DFT results

## Al [Fm-3m], cleavage through a sheet of Sb on Al sites in the (111) plane, 3.63 Sb per nm² or 1 per 4 primitive cells of the plane, neutral cell, cut between atomic planes 2.30 Å apart
PBEsol on rescaled r2SCAN geometries results
remark: the same calculation in r2SCAN missed its lab check
change in the relaxed work of separation per Sb atom (its segregation energy from the crystal to the new surface, negative if it embrittles): -1.11 eV
relative change in the relaxed work of separation (from the pure crystal's): -32.6 %

## antipolar orthorhombic (Pbca) HfO2 with La on 6.25% of the cation sites and Mo on 3.12% of the cation sites, stress-free, one quasi-random Hf29La2MoO64 cell
DFT-LDA results
remark: not checked against measurements
shortest edge of the pseudocubic cell: 4.990 Å
middle edge of the pseudocubic cell: 5.037 Å
longest edge of the pseudocubic cell: 5.198 Å

## Pd2Si [#189], 0.2 at.% excess Pd
PBEsol + transition-state theory with r2SCAN vibrations results
remark: the same calculation in r2SCAN missed its lab check on diffusion in compounds; the vibrations may not be converged with the k-points; may not be converged with the cell's size; the crystal distorts easily, so it may depend on the cell; may be far off, as the crystal is nearly unstable; a lower path may exist
log10 of the net-transport (not tracer) diffusivity of Pd in cm²/s at 100 °C (along c): -14.5
log10 of the net-transport (not tracer) diffusivity of Pd in cm²/s at 300 °C (along c): -11.1
log10 of the net-transport (not tracer) diffusivity of Pd in cm²/s at 400 °C (along c): -10.2

## Ir [#225], freestanding (111) thin film (t = 4 nm), 18 atomic layers, 300 K, current along [10-1], by projection on atomic spheres
r²SCAN results
remark: a lower magnetic state may have been missed
share of the ballistic conductance (layer 7 from the top): 5.3 %
share of the ballistic conductance (layer 8 from the top): 5.2 %
share of the ballistic conductance (layer 9 from the top): 5.5 %

## alpha-cristobalite SiO2 (101) surface, single silanol coverage 4.9 /nm², reaction O-H* + AlMe2(OiPr) → O-AlMe(OiPr)* + CH4 (first ligand exchange), 1.63 nm² cell
rev-vdW-DF2//r2SCAN+rVV10 results
remark: r2SCAN+rVV10 missed its lab check on barriers
activation barrier (from the adsorbed state): 0.54 eV
transition-state energy (relative to the separated reactants): -0.90 eV
reverse barrier (from the adsorbed products): 2.21 eV

## a Ge vacancy near the interface of pseudomorphic Si0.75Ge0.25 on Si(001), 3.4 Å into the Si0.75Ge0.25 from interface 1, at a site bonded to 2 Ge + 2 Si
TASK results
remark: one site in one model; one charge is only metastable; the same calculation in HSE06 missed its lab check
transition level above valence band of Si0.75Ge0.25 (+2/+1): -0.29 eV

## In-Ga-O in the amorphous phase (In:Ga at. ratio 1:2), O atom (bonded to 3 Ga; 3.52 Å from the defect) at interstitial H (charge +1; as a hydroxyl; nearest metals Ga at 2.5 Å, Ga at 2.6 Å, In at 2.7 Å, Ga at 2.7 Å and In at 2.9 Å)
r²SCAN results
remark: not checked against measurements; a learned potential made the glass; includes a lasting rearrangement of the glass; without the cell's charged background, about 0.2 eV higher per unit of positive charge; with the core hole its sign may differ
initial-state O 1s binding-energy shift (relative to its element's mean in the defect-free film): 0.45 eV
initial-state O 1s binding-energy shift (relative to the same atom without the defect): 0.18 eV

## amorphous InGaZnO4 with 6.9 OH per nm², etch step *In + *OH + HF(g) → *In-F + H2O(g) (HF turning OH into H2O, with its F going to In), 1.16 nm² cell
RPBE//r2SCAN+rVV10 results
remark: not checked against measurements; a higher saddle may lie on the way; one patch of a glass that a learned potential made; the saddle covers only a later part of the step; the saddle covers only part of the step; the surface is metastable, as it has a lower form
reverse barrier (from the adsorbed products): 0.18 eV

## the gas-phase dissociative ionization e⁻ + Hf(NMe2)(OH) → Hf(OH) + NMe2⁺ + 2 e⁻
ωB97M-V//ωB97X-D3(BJ) results
remark: not checked against measurements; a ground state's spin is unsure; the ion is taken intact, though it has a lower isomer
thermochemical threshold energy at 0 K: 12.67 eV

## interstitial O in amorphous In-Ga-Zn-O with an In:Ga:Zn atomic ratio of 1:4:1, at a site where it rests at charge 0 as a peroxide ion, with O bonded to Ga at 1.84 Å, Zn at 2.04 Å, and O bonded to In at 2.22 Å, Ga at 2.28 Å, Fermi level at the conduction band minimum, against ½O2
HISS results
remark: a learned potential made the glass; not checked against measurements, and a related check on crystals missed; a single hole may be bound too weakly; one site in one model; includes a lasting rearrangement of the glass; a lower form of another sort isn't counted
formation energy (charge -1): -0.11 eV

## RhSi [#62]
GGA-PBEsol results
remark: not checked against measurements
ballistic conductance per area (across the (001) plane): 0.235 ×10¹⁵ S/m²
ballistic conductance per area (across the (100) plane): 0.115 ×10¹⁵ S/m²
ballistic conductance per area (across the (010) plane): 0.345 ×10¹⁵ S/m²
ballistic conductance per area (across the (110) plane): 0.305 ×10¹⁵ S/m²
ballistic conductance per area (across the (101) plane): 0.176 ×10¹⁵ S/m²
ballistic conductance per area (across the (011) plane): 0.331 ×10¹⁵ S/m²

## hydroxylated α-Al2O3(0001), with 15.3 bridging OH per nm², gain peak (mostly the umbrella of CH3 bonded to Si; the lower in wavenumber of 2 such) in the infrared difference spectrum (after less before, reacting groups only, field normal to the surface, 20 cm-1 line width) of the step O-H* + SiMe3Cl → O-SiMe3* + HCl, 1.4 nm² cell
r2SCAN+rVV10 results
remark: such values missed their lab check in r2SCAN+rVV10; the product may have lower forms
harmonic wavenumber: 1234 cm-1

## pristine (100) surface of TiN, reaction pyridine → C5H4N* + H* (by C-H scission, on the surface's metal atoms), 1.16 nm² cell, gas at 10 Pa
transition-state theory on r2SCAN+rVV10 results
remark: this method missed its lab check on sticking probabilities; assumes that the H is carried off; its electronic state is in doubt
log10 of the net rate per site in s⁻¹, ignoring competing reactions (150 °C): -0.3
log10 of the net rate per site in s⁻¹, ignoring competing reactions (250 °C): 1.3
log10 of the net rate per site in s⁻¹, ignoring competing reactions (350 °C): 1.1
log10 of the net rate per site in s⁻¹, ignoring competing reactions (450 °C): 1.1

## isolated neutral Mg–Ir atom pair, lowest electronic state found, head-on collision, by centre-of-mass energy
scalar-relativistic LDA results
remark: not checked against measurements; lacks spin-orbit coupling, which matters here
distance of closest approach (at 1 eV): 1.766 Å
distance of closest approach (at 3 eV): 1.678 Å
distance of closest approach (at 10 eV): 1.494 Å
distance of closest approach (at 30 eV): 1.264 Å
distance of closest approach (at 100 eV): 1.007 Å

## otherwise hydrogen-terminated Ge(001) 2x1 surface whose outermost substrate layer is Si, reaction Cl* + H* → HCl(g) (recombinative desorption) at neighbouring atoms of two dimers in one row (Si-Cl and Si-H), 2.56 nm² cell
transition-state theory on r2SCAN+rVV10 results
remark: this method missed its lab check on barriers; a state with two lone dangling bonds may have a lower, spin-polarized form; the products lie above the transition state; the saddle may be that of another motion
log10 of the rate constant of crossing the barrier in s⁻¹ (300 °C): -12.3
log10 of the rate constant of crossing the barrier in s⁻¹ (400 °C): -8.4
log10 of the rate constant of crossing the barrier in s⁻¹ (500 °C): -5.6

## Si–C bond cleavage in the SiC or SiCO cluster model Si(OH)3-CH(SiH3)2 by F⁻ in aqueous solution, 3 further explicit waters, etchant at 1 mol/L, associative path
LC-ωPBE-D3(BJ)/SMD//B3LYP-D4 results
remark: this method missed its lab check; the change with temperature is unreliable
log10 of the Eyring rate per bond in s⁻¹ (80 °C, 1 mol/L of etchant): -7.5

## monoclinic (P21/c) ZrO2 with Al on 3.12% of the cation sites, Y on 3.12% of the cation sites and compensating vacancies on 1.56% of the O sites, stress-free, one quasi-random Zr30AlYO63 cell
r²SCAN results
remark: not checked against measurements
shortest edge of the pseudocubic cell: 5.162 Å
middle edge of the pseudocubic cell: 5.220 Å
longest edge of the pseudocubic cell: 5.314 Å

## anatase (TiO2), Au_Ti
r2SCAN with HSE06 band edges results
remark: a charge may not be stable; such peaks were too low in GaN
emission peak if radiative (hole capture at charge 0): 1.24 eV

## initially bare monoclinic ZrO2 (-111) surface after exchanging 10.5 O nm⁻² for 2 F apiece, removal of one surface atom as ZrF4(g), 1.33 nm² cell
r2SCAN+rVV10 results
remark: not checked against measurements; a rebuilt layer, which a real surface needn't reach; an upper bound
removal energy (at the easiest site found, with any ligands taken from the surface): 2.61 eV

## isolated neutral Cd–Tl atom pair, lowest electronic state found, relative to the separate atoms
scalar-relativistic LDA results
remark: not checked against measurements
interaction energy (0.4 Å apart): 8512.6 eV
interaction energy (0.45 Å apart): 5945.3 eV
interaction energy (0.5 Å apart): 4296.1 eV
interaction energy (0.6 Å apart): 2406.5 eV
interaction energy (0.7 Å apart): 1392.1 eV
interaction energy (0.8 Å apart): 827.6 eV

## Mo(110), with half a layer of O in threefold hollows (2×1), Co atom (bonded to 7 C) of intact adsorbed CoCp(CO)2, coverage 0.89 per nm²
PBEsol ΔSCF on r2SCAN+rVV10 geometries results
remark: its lab check passed, but had no case like this; its calibration, in a metal, may not carry over; less sure for a transition metal in a compound
core-level Co 2p3/2 binding energy (from the Fermi level, calibrated to one measured line): 779.24 eV

## monoclinic HfO2, Na_Hf, net spin 1 μB at charge 0 and 0 μB at charge -1, in a metastable form at charge -1
HISS results
remark: one vibration describes it poorly; such values missed their lab check
Huang Rhys factor (charge 0, from the geometry of charge -1): 73
effective phonon energy (charge 0, along the 0/-1 configuration coordinate): 20 meV
Huang Rhys factor (charge -1, from the geometry of charge 0): 53
effective phonon energy (charge -1, along the 0/-1 configuration coordinate): 33 meV
emission width at 0 K (electron capture at charge 0): 0.47 eV

## Ga-Zn-O in the amorphous phase (Ga:Zn at. ratio 5:1), O atom (bonded to 2 Ga at 1.77 to 1.79 Å), defect-free, quenched sample 2
r2SCAN with semicore states results
remark: such values missed their lab check; a learned potential made the glass
quadrupole coupling C_Q of ¹⁷O: -5.10 MHz

## near-interface Ge dangling-bond defect (three Ge–Ge back bonds) in the nitrided GeO2/Ge(001) stack, 0.9 Å into the Ge from interface 1, total charge 0, reaction: Ge• + H2 → Ge-H + H
HISS results
remark: one path at one site in one model; the released atom ends up bonded, not free; not checked against measurements
forward barrier: 1.14 eV